{"compound": "diamond (carbon)", "system": "Cuᵢ defect, charge state -2, 1 unpaired electron", "method": "r²SCAN + T-matrix", "remark": "not checked against measurements; leaves out scattering by the defect's spin or reorientation", "lowest resonant phonon-scattering frequency (sharp or broad, from the scattering phase shifts) [THz]": 3.7}
{"compound": "α-alumina", "space_group": "#167", "system": "V(O)–V(O) pair, net magnetization 0 μB (q = +2), 1 μB (q = +1)", "method": "r2SCAN", "remark": "such barriers missed their lab check, and real ones can be far lower", "classical capture barrier from the configuration-coordinate curves (electron capture at charge +2) [eV]": 2.33, "Marcus capture barrier (electron capture at charge +2) [eV]": 2.23, "classical capture barrier from the configuration-coordinate curves (hole capture at charge +1) [eV]": 0.77, "Marcus capture barrier (hole capture at charge +1) [eV]": 0.72}